First-principles data

We ran r2SCAN+rVV10 on V2OTeI2 [P4mm, No. 99] (under 8 GPa) and found that its average volume per atom is 20.0 Å3/atom.
When CdHgSTe [P3m1, No. 156] (biaxially strained by -0.8% in the (0001) plane) is calculated with revPBE, the average volume per atom is 32.3 Å3/atom.
When RbYHf2O6 [P4/mmm, No. 123] is calculated with MACE-MPA-0 (machine-learned potential), the average volume per atom is 13.9 Å3/atom.
When LiZnB2 [P-6m2, No. 187] (under 2 GPa) is calculated with PBE, the average volume per atom is 10.2 Å3/atom.